Calculated properties

Mn4Co8Si3Ge in Pm-3m was studied in PBEsol, where its calculated E_gap equals 0.0 eV. The (110) surface of ZrTaIr2 in P4/mmm (10.5 Å film) was studied in HLE17, where its calculated E_gap equals 0.0 eV. SrZnGa in Imm2 was studied in BEEF-vdW, where its calculated E_gap equals 0.0 eV. Within HSE06, the Bi3AsSe3 (010) surface in P21/m (10.5 Å film) is found to have a calculated E_gap of 0.5 eV. the Al4N2PAs (11-20) surface in P3m1 (8.8 Å film) was studied in HSE06, where its calculated E_gap equals 1.8 eV. Within r2SCAN+rVV10, the Zr4MnRh3 (110) surface in P4/mmm (6.8 Å film) is found to have a calculated E_gap of 0.0 eV. A (010) film of CaZrO3 (about 10 Å thick (on the ordered crystal's own axes), with Zn for the outermost Ca) was studied in HSE06, where its calculated E_gap equals 3.8 eV. Within optB88-vdW, the BaScZn2 (110) surface in P4/mmm (5.0 Å film) is found to have a calculated E_gap of 0.0 eV.